At the a dielectric-dependent hybrid + SOC level, the PbZrO₃/LaInO₃ heterojunction, coherently strained to (001)-oriented PbZrO₃ (remark: this method failed a lab check: barrier for electrons) shows a conduction band offset ΔEc (positive if lower in PbZrO₃) of 0.615 eV.
At the HSE06 + SOC level, the AlAs₁₋ₓSbₓ (x = 0.125)/In₀.₂₅Al₀.₀₆₂₅Ga₀.₆₈₇₅As heterojunction, coherently strained to (001)-oriented GaAs shows a conduction band offset ΔEc (positive if lower in AlAs₀.₈₇₅Sb₀.₁₂₅) of -0.230 eV, a valence band offset ΔEv (positive if lower in In₀.₂₅Al₀.₀₆₂₅Ga₀.₆₈₇₅As) of -0.339 eV, a calculated energy gap of AlAs₀.₈₇₅Sb₀.₁₂₅ of 1.624 eV and a calculated energy gap of In₀.₂₅Al₀.₀₆₂₅Ga₀.₆₈₇₅As of 1.055 eV.
According to HSE06 + SOC, the Si₁₋ₓGeₓ (x = 0.8125)/Si heterojunction, coherently strained to (001)-oriented Si has a conduction band offset ΔEc (positive if lower in Si₀.₁₈₇₅Ge₀.₈₁₂₅) of -0.298 eV, a valence band offset ΔEv (positive if lower in Si) of 0.850 eV, a calculated energy gap of Si₀.₁₈₇₅Ge₀.₈₁₂₅ of 0.571 eV and a calculated energy gap of Si of 1.123 eV.
At the HSE06 + SOC level, the In₀.₃₇₅Al₀.₆₂₅As₀.₆₈₇₅Sb₀.₃₁₂₅/AlAs₁₋ₓSbₓ (x = 0.4375) heterojunction, coherently strained to (001)-oriented InP shows a conduction band offset ΔEc (positive if lower in In₀.₃₇₅Al₀.₆₂₅As₀.₆₈₇₅Sb₀.₃₁₂₅) of 0.051 eV, a valence band offset ΔEv (positive if lower in AlAs₀.₅₆₂₅Sb₀.₄₃₇₅) of 0.171 eV, a calculated energy gap of In₀.₃₇₅Al₀.₆₂₅As₀.₆₈₇₅Sb₀.₃₁₂₅ of 1.331 eV and a calculated energy gap of AlAs₀.₅₆₂₅Sb₀.₄₃₇₅ of 1.553 eV.
According to a dielectric-dependent hybrid + SOC, β-Al0.25In0.25Ga1.5O3/β-Al1.5In0.25Ga0.25O3 on β-Ga2O3(010) has a conduction band offset ΔEc (positive if lower in β-Al₀.₂₅In₀.₂₅Ga₁.₅O₃) of 0.958 eV, a calculated energy gap of β-Al₀.₂₅In₀.₂₅Ga₁.₅O₃ of 5.016 eV and a calculated energy gap of β-Al₁.₅In₀.₂₅Ga₀.₂₅O₃ of 6.176 eV.
At the HSE06 + SOC level, the AlAs/In₀.₁₂₅Ga₀.₈₇₅P₀.₇₅Sb₀.₂₅ heterojunction, coherently strained to (001)-oriented GaAs shows a conduction band offset ΔEc (positive if lower in AlAs) of 0.224 eV, a valence band offset ΔEv (positive if lower in In₀.₁₂₅Ga₀.₈₇₅P₀.₇₅Sb₀.₂₅) of -0.700 eV, a calculated energy gap of AlAs of 1.971 eV and a calculated energy gap of In₀.₁₂₅Ga₀.₈₇₅P₀.₇₅Sb₀.₂₅ of 1.495 eV.
At the HSE06 + SOC level, Al0.8125Ga0.1875N/AlN on In0.0625Al0.9375N(10−10) shows a conduction band offset ΔEc (positive if lower in Al₀.₈₁₂₅Ga₀.₁₈₇₅N) of 0.314 eV, a calculated energy gap of Al₀.₈₁₂₅Ga₀.₁₈₇₅N of 5.063 eV and a calculated energy gap of AlN of 5.550 eV.
At the HSE06 + SOC level, the AlAs₁₋ₓPₓ (x = 0.125)/GaAs₁₋ₓSbₓ (x = 0.1875) heterojunction, coherently strained to (001)-oriented GaAs₀.₈₁₂₅Sb₀.₁₈₇₅ shows a conduction band offset ΔEc (positive if lower in AlAs₀.₈₇₅P₀.₁₂₅) of -0.101 eV, a valence band offset ΔEv (positive if lower in GaAs₀.₈₁₂₅Sb₀.₁₈₇₅) of -0.789 eV, a calculated energy gap of AlAs₀.₈₇₅P₀.₁₂₅ of 1.825 eV and a calculated energy gap of GaAs₀.₈₁₂₅Sb₀.₁₈₇₅ of 0.935 eV.
According to HSE06 + SOC, the InAs₁₋ₓSbₓ (x = 0.1875)/GaAs₁₋ₓSbₓ (x = 0.8125) heterojunction, coherently strained to (001)-oriented GaSb has a conduction band offset ΔEc (positive if lower in InAs₀.₈₁₂₅Sb₀.₁₈₇₅) of 0.587 eV, a valence band offset ΔEv (positive if lower in GaAs₀.₁₈₇₅Sb₀.₈₁₂₅) of -0.326 eV, a calculated energy gap of InAs₀.₈₁₂₅Sb₀.₁₈₇₅ of 0.111 eV and a calculated energy gap of GaAs₀.₁₈₇₅Sb₀.₈₁₂₅ of 0.371 eV.
At the HSE06 + SOC level, Si0.03125Ge0.96875/Si0.3125Ge0.6875 on Ge(001) shows a conduction band offset ΔEc (positive if lower in Si₀.₀₃₁₂₅Ge₀.₉₆₈₇₅) of -0.147 eV, a valence band offset ΔEv (positive if lower in Si₀.₃₁₂₅Ge₀.₆₈₇₅) of 0.168 eV, a calculated energy gap of Si₀.₀₃₁₂₅Ge₀.₉₆₈₇₅ of 0.733 eV and a calculated energy gap of Si₀.₃₁₂₅Ge₀.₆₈₇₅ of 0.753 eV.
At the HSE06 + SOC level, the InₓAl₁₋ₓAs (x = 0.6875)/InₓGa₁₋ₓAs (x = 0.5) heterojunction, coherently strained to (001)-oriented InP shows a conduction band offset ΔEc (positive if lower in In₀.₆₈₇₅Al₀.₃₁₂₅As) of -0.248 eV, a valence band offset ΔEv (positive if lower in In₀.₅Ga₀.₅As) of -0.103 eV, a calculated energy gap of In₀.₆₈₇₅Al₀.₃₁₂₅As of 1.003 eV and a calculated energy gap of In₀.₅Ga₀.₅As of 0.652 eV.
According to HSE06 + SOC, In0.125Ga0.875P/GaAs0.0625P0.9375 on GaP(110) has a conduction band offset ΔEc (positive if lower in In₀.₁₂₅Ga₀.₈₇₅P) of 0.090 eV, a valence band offset ΔEv (positive if lower in GaAs₀.₀₆₂₅P₀.₉₃₇₅) of 0.033 eV, a calculated energy gap of In₀.₁₂₅Ga₀.₈₇₅P of 2.028 eV and a calculated energy gap of GaAs₀.₀₆₂₅P₀.₉₃₇₅ of 2.151 eV.
According to HSE06 + SOC, the GaSb/CdSe heterojunction, coherently strained to (110)-oriented GaSb (remark: this method failed a lab check: barrier for electrons) has a conduction band offset ΔEc (positive if lower in GaSb) of -0.679 eV.
At the a dielectric-dependent hybrid + SOC level, the CaₓPb₁₋ₓTiO₃ (x = 0.5)/KTaₓSb₁₋ₓO₃ (x = 0.25) heterojunction, coherently strained to (001)-oriented KTa₀.₂₅Sb₀.₇₅O₃ (remark: this method failed a lab check: barrier for electrons) shows a conduction band offset ΔEc (positive if lower in Ca₀.₅Pb₀.₅TiO₃) of -0.991 eV.
According to HSE06 + SOC, the AlₓGa₁₋ₓSb (x = 0.5)/AlSb heterojunction, coherently strained to (110)-oriented GaSb has a conduction band offset ΔEc (positive if lower in Al₀.₅Ga₀.₅Sb) of 0.067 eV, a valence band offset ΔEv (positive if lower in AlSb) of 0.214 eV, a calculated energy gap of Al₀.₅Ga₀.₅Sb of 1.152 eV and a calculated energy gap of AlSb of 1.433 eV.
According to HSE06 + SOC, the Hg₀.₃₇₅Zn₀.₂₅Mg₀.₃₇₅S₀.₃₇₅Se₀.₁₂₅Te₀.₅/Cd₀.₈₇₅Mg₀.₁₂₅S₀.₄₃₇₅Se₀.₃₇₅Te₀.₁₈₇₅ heterojunction, coherently strained to (001)-oriented GaSb has a conduction band offset ΔEc (positive if lower in Hg₀.₃₇₅Zn₀.₂₅Mg₀.₃₇₅S₀.₃₇₅Se₀.₁₂₅Te₀.₅) of -0.095 eV, a valence band offset ΔEv (positive if lower in Cd₀.₈₇₅Mg₀.₁₂₅S₀.₄₃₇₅Se₀.₃₇₅Te₀.₁₈₇₅) of 0.239 eV, a calculated energy gap of Hg₀.₃₇₅Zn₀.₂₅Mg₀.₃₇₅S₀.₃₇₅Se₀.₁₂₅Te₀.₅ of 1.410 eV and a calculated energy gap of Cd₀.₈₇₅Mg₀.₁₂₅S₀.₄₃₇₅Se₀.₃₇₅Te₀.₁₈₇₅ of 1.554 eV.
According to HSE06 + SOC, the AlAs₁₋ₓSbₓ (x = 0.6875)/Hg₀.₃₇₅Zn₀.₆₂₅S₀.₂₅Se₀.₇₅ heterojunction, coherently strained to (110)-oriented InP (remark: this method failed a lab check: barrier for electrons) has a conduction band offset ΔEc (positive if lower in AlAs₀.₃₁₂₅Sb₀.₆₈₇₅) of -0.923 eV.
At the HSE06 + SOC level, Zn0.875Mg0.125Se/Zn0.875Cd0.125Se on GaAs(001) shows a conduction band offset ΔEc (positive if lower in Zn₀.₈₇₅Mg₀.₁₂₅Se) of -0.149 eV, a valence band offset ΔEv (positive if lower in Zn₀.₈₇₅Cd₀.₁₂₅Se) of -0.130 eV, a calculated energy gap of Zn₀.₈₇₅Mg₀.₁₂₅Se of 2.418 eV and a calculated energy gap of Zn₀.₈₇₅Cd₀.₁₂₅Se of 2.139 eV.
According to a dielectric-dependent hybrid + SOC, the NaNbO₃/Sr₀.₅Pb₀.₅Hf₀.₅Ti₀.₅O₃ heterojunction, coherently strained to (001)-oriented SrTiO₃ (remark: this method failed a lab check: barrier for electrons) has a conduction band offset ΔEc (positive if lower in NaNbO₃) of 1.012 eV.
According to HSE06 + SOC, InAs/In0.6875Ga0.3125As0.5625Sb0.4375 on GaSb(001) has a conduction band offset ΔEc (positive if lower in InAs) of 0.269 eV, a valence band offset ΔEv (positive if lower in In₀.₆₈₇₅Ga₀.₃₁₂₅As₀.₅₆₂₅Sb₀.₄₃₇₅) of -0.354 eV, a calculated energy gap of InAs of 0.263 eV and a calculated energy gap of In₀.₆₈₇₅Ga₀.₃₁₂₅As₀.₅₆₂₅Sb₀.₄₃₇₅ of 0.178 eV.
According to HSE06 + SOC, the Si₁₋ₓGeₓ (x = 0.59375)/Si heterojunction, coherently strained to (001)-oriented Si₀.₄₀₆₂₅Ge₀.₅₉₃₇₅ has a conduction band offset ΔEc (positive if lower in Si₀.₄₀₆₂₅Ge₀.₅₉₃₇₅) of -0.529 eV, a valence band offset ΔEv (positive if lower in Si) of 0.314 eV, a calculated energy gap of Si₀.₄₀₆₂₅Ge₀.₅₉₃₇₅ of 0.948 eV and a calculated energy gap of Si of 0.732 eV.
At the HSE06 + SOC level, In0.5Al0.5P/GaAs0.9375P0.0625 on GaAs(001) shows a conduction band offset ΔEc (positive if lower in In₀.₅Al₀.₅P) of -0.105 eV, a valence band offset ΔEv (positive if lower in GaAs₀.₉₃₇₅P₀.₀₆₂₅) of -0.740 eV, a calculated energy gap of In₀.₅Al₀.₅P of 2.199 eV and a calculated energy gap of GaAs₀.₉₃₇₅P₀.₀₆₂₅ of 1.354 eV.
According to a dielectric-dependent hybrid + SOC, the PbHfₓTi₁₋ₓO₃ (x = 0.25)/PbZrₓTi₁₋ₓO₃ (x = 0.25) heterojunction, coherently strained to (001)-oriented PrScO₃ (remark: this method failed a lab check: barrier for electrons) has a conduction band offset ΔEc (positive if lower in PbHf₀.₂₅Ti₀.₇₅O₃) of -0.006 eV.
According to HSE06 + SOC, the AlₓGa₁₋ₓP (x = 0.5625)/AlₓGa₁₋ₓP (x = 0.0625) heterojunction, coherently strained to (001)-oriented GaP has a conduction band offset ΔEc (positive if lower in Al₀.₅₆₂₅Ga₀.₄₃₇₅P) of 0.303 eV, a valence band offset ΔEv (positive if lower in Al₀.₀₆₂₅Ga₀.₉₃₇₅P) of -0.289 eV, a calculated energy gap of Al₀.₅₆₂₅Ga₀.₄₃₇₅P of 2.211 eV and a calculated energy gap of Al₀.₀₆₂₅Ga₀.₉₃₇₅P of 2.225 eV.